Calculated properties

crystal	symmetry	method	remark	result
spinel MgIn2Se4	-	rev-vdW-DF2	-	energy relative to the R-3m structure 20.46 meV/atom
Ti-In compound Ti5In3	Cmmm	r2SCAN	without LO-TO splitting	highest zone-center phonon frequency 265 cm-1